Computed values

HSE run on B2 cesium bromide, under biaxial strain of -0.8% in the (110) plane finished: electron effective mass = 0.32 electron masses
HSE run on CuAlTe2 [Ama2] finished: energy relative to the I-42d order = 42.72 meV/atom
vdW-DF3-opt1 run on Pd3In [Pm-3m], +0.8% uniaxial strain along [111] finished: volume = 16 Å³ per atom
PET-OMat-S (machine-learned potential) run on Nb7Ni6 [R-3m, no. 166], under 20 GPa pressure finished: volume = 13 Å³ per atom